* orthorhombic BaSnSbCl (space group #38), lattice fixed to that of PbSnSbCl: DFT-PBEsol DOS near E_F (about ±0.2 eV) 0.281 states/eV per atom, mean Fermi velocity ⟨v_F⟩ 7.139 10⁵ m/s